| Crystal | Symmetry | Functional | Bi local moment [μ_B] | Cu local moment [μ_B] |
|---|---|---|---|---|
| orthorhombic bismuth copper fluoride (BiCu2F8) | I222 | r2SCAN+U | -0.13 | 0.76 |